Q: What does LDA give for Al3PAs2 (P3m1)?
A: The lowest optical phonon at the zone centre (negative if imaginary) is 47.52 cm⁻¹.

Task: estimate the WC result for W₂InCuO₈ (C2/c, #15).
Answer: calculated smallest direct gap 0.769 eV